First-principles data

- Bi3In3S8 (space group R-3m), electrons: r²SCAN with spin–orbit coupling (remark: The undoped crystal's own electrons and holes change the coefficient by 10 μV/K or more up to 10²⁰ per cm³ at 300 K, up to 10²¹ at 600 K and up to 10²¹ at 900 K, and the second set's often at heavier doping and lower temperature too. Those values hang on the overlap, and on giving electrons and holes the same relaxation time. r2SCAN can close a real gap. HSE06 gives these bands no gap) 900 K Seebeck coefficient when doped to 1e+18 carriers per cubic centimeter -6 μV K⁻¹, 900 K Seebeck coefficient when doped to 1e+19 carriers per cubic centimeter -6 μV K⁻¹, 900 K Seebeck coefficient when doped to 1e+20 carriers per cubic centimeter -5 μV K⁻¹, 900 K Seebeck coefficient when doped to 1e+21 carriers per cubic centimeter 0 μV K⁻¹